DFT results

r2SCAN run on orthorhombic magnesium silicon nitride [Pna21], B_i center finished: effective volume of one added boron atom = 15.5 Å3, total magnetic moment of the cell with one extra B atom relative to the pristine cell = 1 Bohr magnetons
r2SCAN run on MgCdO2 [R-3m], B_i center finished: effective volume of one added boron atom = 23.5 Å3, total magnetic moment of the cell with one extra B atom relative to the pristine cell = 0.00 Bohr magnetons
r2SCAN run on Y2Ir2Si [C2/c], B_i center finished: effective volume of one added boron atom = 23.4 Å3, total magnetic moment of the cell with one extra B atom relative to the pristine cell = 0.00 Bohr magnetons
r2SCAN run on AlGe [P-1], B_i center finished: effective volume of one added boron atom = 6.7 Å3, total magnetic moment of the cell with one extra B atom relative to the pristine cell = 0.00 Bohr magnetons
r2SCAN run on MgIn2GeN4 [I-42m], B_i center finished: effective volume of one added boron atom = 19.8 Å3, total magnetic moment of the cell with one extra B atom relative to the pristine cell = 0.00 Bohr magnetons
r2SCAN run on titanium orthosilicate [F-43m], B_i center finished: effective volume of one added boron atom = -132.5 Å3, total magnetic moment of the cell with one extra B atom relative to the pristine cell = 1 Bohr magnetons
r2SCAN run on Ti2SiC MAX phase, B_i center finished: effective volume of one added boron atom = 1.3 Å3, total magnetic moment of the cell with one extra B atom relative to the pristine cell = 0.00 Bohr magnetons
r2SCAN run on Ru2Ge3 [P-4c2], interstitial B finished: effective volume of one added boron atom = 2.6 Å3, total magnetic moment of the cell with one extra B atom relative to the pristine cell = 0.00 Bohr magnetons